Simulation summary

| Compound | Symmetry | System | Method | Calculated Eg [eV] |
|---|---|---|---|---|
| YAgSe2 | P-3m1 | (10-10) surface, 13.9 Å film | optB86b-vdW | 1.02 |
| TiPdNiAu | - | (100)-oriented film, approximately 8 Å thick, with Cu on the outermost Au sites | r2SCAN | 0.00 |